First-principles data

Crystal & Space group & Method & Remark & Volume [Å³ per atom] \\
\hline
Cd2Hg2ZnTe5 & I-4m2 & r2SCAN meta-GGA & - & 34.0 \\
Ta$_{3}$Ti$_{4}$ & I4/mmm & HSE06 hybrid DFT & doubtful: it relaxed to a cell whose proportions differ from the given one's by over 8% & 17.6 \\